formula  space group  theory  real part of the dielectric constant at a wavelength of 633 nm  imaginary relative permittivity (2nk) at 633 nm
Al₂LaPdZn  #44  r2SCAN  -7.1  15
AgBa₅In₄  #123  r2SCAN  -6.8  13